Simulation summary

According to CHGNet 0.3.0 (machine-learned potential), ZnFeNiO4 in Imma has a Hill shear modulus of 35.23 GPa, a Hill Young's modulus E_H of 94.29 GPa, a Poisson's ratio (Voigt–Reuss–Hill average) of 0.338, a longitudinal wave speed c_L in a polycrystal of 5.161 km s⁻¹, a v_t (polycrystal) of 2.551 km s⁻¹ and a θ_D from elastic constants of 387.1 K.
At the DFT (LDA) level, Pb2ZrSnO6 in R3m, no. 160 (at a pressure of 7.5 GPa) shows a harmonic average of the effective mass of holes over crystal directions of 0.678 m_e.
According to PET-OMAD-S (machine-learned potential), an ultrathin sheet of ordered SnS0.5Se0.5 (uniaxially strained by +2.4% along a shortest lattice vector, transverse dimensions unchanged) has a total energy per atom referenced to zero strain of 3.477 meV/atom and a uniaxial membrane stress (negative in compression) of 1.055 N/m.
At the DFT-PBE level, InGaTe3 in P63/mmc (remark: without LO-TO splitting) shows a highest-frequency Γ mode without LO–TO splitting of 196 1/cm.
According to PBE+U, Cs3Cr2F9 in P63/mmc has a maximum atom-resolved spin moment of 2.900 μ_B.
According to PBE+D3(BJ), ordered W0.75Mo0.25Se2 in P-6m2, no. 187 (under biaxial strain of -1% in the (0001) plane) has a CBM effective mass of 0.46 m_e.
According to r2SCAN+rVV10, ordered W0.5Mo0.5S2 in P-6m2, no. 187 (+3.6% axial strain in the [0001] direction) has a total energy per atom referenced to zero strain of 2.602 meV/atom and a uniaxial normal stress (compression negative) of 1.246 GPa.
At the rigid-ion Morse (force field) level, ordered Sn0.75Ge0.25O2 in C2/m, no. 12 (-1.5% axial strain in the [100] direction) shows a total energy per atom referenced to zero strain of 1.609 meV/atom and a uniaxial normal stress (compression negative) of -3.039 GPa.
According to DFT-PBEsol, TiNbN2 in C2/m has a cell length a of 13.23 angstrom, a unit-cell parameter b of 3.024 angstrom, a lattice parameter c of 6.104 angstrom, a D_calc of 7.069 g/cc, an average nearest-neighbor distance ⟨d_NN⟩ of 2.110 angstrom and a conventional-cell β of 103.1 degrees.
At the PBE+D3(BJ) level, Hg2NBr in R3m, no. 160 (at a pressure of 8 GPa) shows a lowest Γ-point phonon frequency excluding acoustic modes (imaginary reported as negative) of 11.69 1/cm.
At the DFT-PBEsol level, HfPd4AuZn2 in R-3m, no. 166 shows a density of states N(E) averaged over approximately E_F ± 0.2 eV of 0.502 states/eV per atom.
At the PET-OMAD-S (machine-learned potential) level, MgZnGe2O6 in R3 shows a bulk elastic modulus of 175 GPa.